GaAl₂P₃ [C222₁] by PET-OMAD-S (machine-learned potential) => Debye temperature ΘD from the average sound velocity 466.0 K
IrPt₂Cu [Pmmm] by DFT (PBEsol) => average DOS within approximately ±0.2 eV of the Fermi level 1.109 states/eV per atom, average band velocity magnitude at EF 2.848 10⁵ m/s, shear modulus (VRH average) 97.22 GPa, Hill-averaged Young's modulus 261.2 GPa, Poisson's ratio (Hill) 0.344, polycrystalline longitudinal sound velocity 4.610 km/s
ZrPt₃Si₂ [P6/mmm], on the lattice of ZrCo3Si2 by HSE06 hybrid DFT => calculated Eg 0.00 eV
LiZnPO₄ [I4̄], -1% uniaxial strain along [100] by r2SCAN meta-GGA => static k value 5.5
Be2Ge2P3Bi [C2] by DFT (PBEsol) => bulk modulus 76 GPa
Ag₃PdCu₂Sn₂ [Amm2] by HSE06 hybrid DFT => E_f -0.11 eV atom⁻¹
TiMo2SiC4 [P3m1] by BLYP => average DOS within approximately ±0.2 eV of the Fermi level 0.385 states/eV per atom
MgNiO₂ [Pmmm] by PBEsol+SOC => magnetic moment per atom 0.00 μ_B/atom
RuCuGa2 [P4/mmm] by LDA (VWN) => average DOS within approximately ±0.2 eV of the Fermi level 0.501 states/eV per atom
Cu3AgIn2 [P1] by PET-OMat-S (machine-learned potential) (remark: doubtful) => E_f 0.03 eV atom⁻¹
BaCa₄Cd [P4/mmm] by HSE06 hybrid DFT => mean atomic volume 42.0 Å^3/atom
Al₇GaC₂O₈ [Cm] by r2SCAN meta-GGA => E_f -2.40 eV atom⁻¹
GaAl₂P₂Sb [I4̄m2], at 3 GPa by DFT (PBEsol) => wavenumber of the lowest-lying optical phonon at the Brillouin zone centre (negative if imaginary) 65.09 1/cm, orientation-averaged phonon thermal conductivity at 300 K 21.02 W/(m K), phonon thermal conductivity κph in the plane normal to c at 300 K 24.65 W/(m K), average κL at 300 K (isotopically pure) 21.48 W/(m K)
Ba3Mg3Sb2AsH3 [R3] by MACE-MPA-0 (machine-learned potential) => E_f -0.79 eV atom⁻¹
MgCa₂F₆ [P3̄1m] by DD-RSH-CAM => calculated Eg 13.45 eV
BeOsGe [I4mm], on the lattice of BeOsSi by HSE06 hybrid DFT => calculated Eg 1.01 eV